Cl loss from SiCl4* to form SiCl3* and Cl* on the Si-terminated (111) facet of C54-type TiSi2 already bearing 13.2 F adatoms per nm² (cell cross-section 1.36 nm^2) was studied in rev-vdW-DF2 (remark: the layer has a lower arrangement that the search missed; the barrier may be too high, as the path starts above the reactants' lowest state; the surface itself rearranges; counts from the reactant's rearranged layer; the top may be too high, as its layer is in a higher form than the reactant's; the search may have missed a lower arrangement of the layer; may include a further rebuilding of the surface; the layer is metastable), where its Si-Cl distance in the transition state (breaking bond) equals 2.53 Å, its magnitude of the transition state's imaginary frequency (rigid slab) equals 108 cm-1, its net Bader charge on the adsorbate in the transition state equals -0.30 e and its zero-point correction to the forward barrier equals -0.03 eV.

the elementary step Si2Cl6* → SiCl2SiCl3* + Cl* on the Si-precovered (15.8 per nm²) Si-terminated PtSi(011) surface, axes b < a < c (cell cross-section 1.58 nm^2) was studied in rev-vdW-DF2 (remark: the search may have missed a lower arrangement of the layer; DFT didn't follow the whole path), where its Si-Cl distance in the transition state (breaking bond) equals 2.16 Å, its magnitude of the transition state's imaginary frequency (rigid slab) equals 45 cm-1, its net Bader charge on the adsorbate in the transition state equals -0.39 e and its zero-point correction to the forward barrier equals -0.02 eV.

SiCl2I2(ads) → SiClI2(ads) + Cl(ads) on HfSi(210) (Si termination, b < c < a setting) was studied in rev-vdW-DF2 (remark: it probably has a faster way to split), where its Si-Cl distance in the transition state (breaking bond) equals 2.71 Å, its magnitude of the transition state's imaginary frequency (rigid slab) equals 57 cm-1, its net Bader charge on the adsorbate in the transition state equals -1.13 e and its zero-point correction to the forward barrier equals -0.02 eV.

SiCl4* → SiCl3* + Cl* on CoSi2(111), Si-terminated, 6.3 CH2CHCH2 nm⁻² precoverage (cell cross-section 1.12 nm^2) was studied in rev-vdW-DF2 (remark: the barrier may be too high, as the path starts above the reactants' lowest state; the surface itself rearranges; the layer rearranges into a higher form than its reference, and a lower one may exist; the search may have missed a lower arrangement of the layer; the barrier may be too low, as DFT didn't follow the whole path), where its Si-Cl distance in the transition state (breaking bond) equals 2.73 Å, its magnitude of the transition state's imaginary frequency (rigid slab) equals 125 cm-1, its net Bader charge on the adsorbate in the transition state equals -0.70 e and its zero-point correction to the forward barrier equals -0.04 eV.